HSE03 predicts that scandium aluminum nitride (ScAlN₂) (space group Pmmn) has a calculated smallest direct gap of 1.832 eV.